DFT results

When neutral S_As in KAsS3 (P21, #4) (30-atom supercell) is calculated with r2SCAN meta-GGA, the mean outward shift of the defect site's first shell of neighbours is 0.072 Å and the largest shift of a host atom is 0.415 Å.
When neutral V_Ga (next to 4 Fe and 6 Ga) in ZrFe5Ga7 (C2, #5) (26-atom supercell) is calculated with r2SCAN meta-GGA, the mean outward shift of the defect site's first shell of neighbours is -0.110 Å and the largest shift of a host atom is 0.265 Å.
We ran r2SCAN meta-GGA on neutral V_Bi in Ti6InBi (Pm-3, #200) (32-atom supercell) and found that its mean outward shift of the defect site's first shell of neighbours is -0.057 Å and its largest shift of a host atom is 0.058 Å.
We ran r2SCAN meta-GGA on neutral La_Ga (next to 7 Ga, 1 La and 6 Zn) in LaZn5Ga7 (C2, #5) (26-atom supercell) and found that its mean outward shift of the defect site's first shell of neighbours is 0.139 Å and its largest shift of a host atom is 0.814 Å.
We ran DFT (PBEsol) on a neutral O vacancy (next to 3 Cr and 2 Fe) in FeCr2O4 (Cmcm) (42-atom cell) and found that its mean outward shift of the defect site's first shell of neighbours is -0.160 Å and its largest shift of a host atom is 0.317 Å.
When a neutral Ga vacancy (13-fold site) in HfV6Ga6 (Immm) (26-atom cell) is calculated with r2SCAN meta-GGA, the mean outward shift of the defect site's first shell of neighbours is 0.001 Å and the largest shift of a host atom is 0.084 Å.
When neutral V_Se (next to 1 Cd and 3 Hg) in BeCdHg6Se8 (P-42m, #111) (32-atom supercell) is calculated with DFT (PBEsol), the mean outward shift of the defect site's first shell of neighbours is -0.356 Å and the largest shift of a host atom is 0.989 Å.
We ran r2SCAN meta-GGA on neutral V_K in K4Ta3BiO12 (Im-3m, #229) (40-atom supercell) and found that its mean outward shift of the defect site's first shell of neighbours is 0.036 Å and its largest shift of a host atom is 0.042 Å.
We ran r2SCAN meta-GGA on neutral V_Mg (site 2 of 3) in CaMg5Se6 (C2/m, #12) (36-atom supercell) and found that its mean outward shift of the defect site's first shell of neighbours is 0.094 Å and its largest shift of a host atom is 0.107 Å.
When neutral V_C (site 2 of 2) in Zr4AlC3 (P63/mmc, #194) (48-atom supercell) is calculated with r2SCAN meta-GGA, the mean outward shift of the defect site's first shell of neighbours is 0.084 Å and the largest shift of a host atom is 0.090 Å.
We ran r²SCAN+rVV10 on neutral antisite vanadium on the Te sublattice (site 1 of 4) in WMo2VTe8 (P-6m2, #187) (36-atom supercell) and found that its mean outward shift of the defect site's first shell of neighbours is 0.222 Å and its largest shift of a host atom is 0.345 Å.
When neutral Ge_Te (3-fold site) in SnGe4Se3Te2 (P1, #1) (30-atom supercell) is calculated with DFT (PBEsol), the mean outward shift of the defect site's first shell of neighbours is -0.280 Å and the largest shift of a host atom is 0.289 Å.
When a neutral Te vacancy (site 1 of 2) in Sc4BiTe2Se (P2/m) (32-atom cell) is calculated with r2SCAN meta-GGA, the mean outward shift of the defect site's first shell of neighbours is 0.096 Å and the largest shift of a host atom is 0.100 Å.
We ran r2SCAN meta-GGA on neutral V_Hf (3-fold site) in Hf3AlC2 MAX phase (36-atom supercell) and found that its mean outward shift of the defect site's first shell of neighbours is 0.163 Å and its largest shift of a host atom is 0.688 Å.
We ran DFT (PBEsol) on neutral Nb_Al in NbCo9Al2 (P4/mmm, #123) (48-atom supercell) and found that its mean outward shift of the defect site's first shell of neighbours is 0.047 Å and its largest shift of a host atom is 0.063 Å.
When neutral V_O (site 3 of 6) in La2YScO6 (Pm, #6) (30-atom supercell) is calculated with r2SCAN meta-GGA, the mean outward shift of the defect site's first shell of neighbours is 0.054 Å and the largest shift of a host atom is 0.069 Å.
When neutral V_Co (6-fold site) in Co2Al5 (P63/mmc, #194) (28-atom supercell) is calculated with r2SCAN meta-GGA, the mean outward shift of the defect site's first shell of neighbours is -0.080 Å and the largest shift of a host atom is 0.095 Å.
When neutral P_In (site 3 of 4) in In4AlP2As3 (P1, #1) (30-atom supercell) is calculated with r2SCAN meta-GGA, the mean outward shift of the defect site's first shell of neighbours is -0.093 Å and the largest shift of a host atom is 0.200 Å.
We ran r2SCAN meta-GGA on neutral V_Ti (site 4 of 4) in Ti4TaRu3Al2 (P4mm, #99) (40-atom supercell) and found that its mean outward shift of the defect site's first shell of neighbours is -0.075 Å and its largest shift of a host atom is 0.149 Å.
We ran r2SCAN meta-GGA on neutral Sn_Pb in PbBi2SnO6 (R-3, #148) (40-atom supercell) and found that its mean outward shift of the defect site's first shell of neighbours is -0.036 Å and its largest shift of a host atom is 0.041 Å.
We ran DFT (PBEsol) on neutral Te_Pb (next to 5 Se and 1 Te) in Pb5CdSe3Te3 (P1, #1) (24-atom supercell) and found that its mean outward shift of the defect site's first shell of neighbours is -0.041 Å and its largest shift of a host atom is 0.508 Å.
When neutral V_As (next to 2 Al and 2 In) in In3AlAs2Sb2 (P1, #1) (32-atom supercell) is calculated with r2SCAN meta-GGA, the mean outward shift of the defect site's first shell of neighbours is -0.132 Å and the largest shift of a host atom is 1.038 Å.
We ran r²SCAN+D3(BJ) on a neutral Se-on-Br antisite in AuSe6Br2 (P-1) (27-atom cell) and found that its mean outward shift of the defect site's first shell of neighbours is -0.111 Å and its largest shift of a host atom is 0.836 Å.
When neutral V_P (next to 2 Al and 2 In) in In3Al3P2Sb4 (P1, #1) (24-atom supercell) is calculated with r2SCAN meta-GGA, the mean outward shift of the defect site's first shell of neighbours is -0.477 Å and the largest shift of a host atom is 2.362 Å.